Calculated properties

Al3NP2 in P3m1, No. 156; DFT-PBEsol; lowest zone-center optical phonon frequency (negative if imaginary): 86.39 cm^-1
HfO6PtSr2 in C2/m, No. 12; DFT-HSE06 (remark: doubtful); average electron effective mass: 0.47 mₑ
cubic boron monoarsenide; WC; average electron effective mass: 0.28 mₑ
O6Pb2SnTi in Fm-3m, No. 225, (001) plane strained biaxially by +0.75%; SevenNet-l3i5 (machine-learned potential); average volume per atom: 13.4 Å3/atom
KNaPRb in P6_3mc, No. 186; DFT-PBEsol; C13: 10.25 GPa; C33: 21.91 GPa; C44: 10.23 GPa; Poisson's ratio νH in the Hill approximation: 0.250; longitudinal sound speed in the polycrystalline material: 3.601 km s⁻¹; aggregate shear-wave velocity VS: 2.078 km s⁻¹
AsBr5Sr4 in C2/m, No. 12; PET-MAD-S 1.6 (machine-learned potential); B0: 19 GPa
Co2Ni2Pd in C2/m, No. 12; DFT-PBEsol; lattice constant a: 8.311 Å; lattice constant b: 2.538 Å; lattice parameter c: 6.193 Å; ρ_calc: 10.02 g/cm3; mean distance to the closest neighbouring atom: 2.429 Å; conventional unit-cell parameter β: 119.9 deg
Br2Sr2Te in R-3m, No. 166; rev-vdW-DF2; B0: 18 GPa
Au2F5Pd in C2/m, No. 12, uniaxially strained by +1% along [100]; PBEsol+DMFT; largest lasting magnetic moment of any d shell in the paramagnetic regime: 1.722 Bohr magnetons; largest instantaneous d-shell magnetic moment: 1.800 Bohr magnetons
C2TaZr in P-3m1, No. 164; DFT (LDA); density of states N(E) averaged over approximately EF ± 0.4 eV: 0.256 states/eV per atom
Ge5Si5C4 in R3m, at 8 GPa; GFN1-xTB (tight binding); density of states N(E) averaged over approximately EF ± 0.4 eV: 0.183 states/eV per atom
HfNiSi2 in Pmn21; PBEsol+DMFT; largest lasting magnetic moment of any d shell in the paramagnetic regime: 0.021 Bohr magnetons; largest instantaneous d-shell magnetic moment: 0.974 Bohr magnetons; quasiparticle mass enhancement 1/Z: 1.042
Ge6Ru6Ti in P6/mmm, No. 191; r²SCAN+rVV10; calculated VBM–CBM gap: 0.00 eV
CaIn2Sb in P4/mmm; AM05; density of states N(E) averaged over approximately EF ± 0.2 eV: 0.423 states/eV per atom
Hf2OsP2Pd in P-4m2, No. 115; DFT-PBEsol; calculated VBM–CBM gap: 0.00 eV
Sc5SiTe4 in I4/m, +1.5% biaxial strain in the (001) plane; DFT-HSE06; average volume per atom: 25.0 Å3/atom